DFT results

## Mg-Zn-Ga compound MgZn7Ga12 (R-3)
r2SCAN meta-GGA results
unscreened intraband plasma energy: 6.13 eV
minimum unscreened plasma energy over polarizations: 6.00 eV
lowest plasmon energy: 13.35 eV
plasmonic quality factor −ε1/ε2 at 633 nm: 1.4
absorptance averaged over the solar spectrum in the opaque limit: 15 %
luminous transmittance T_lum for a 10 nm thin film: 10 %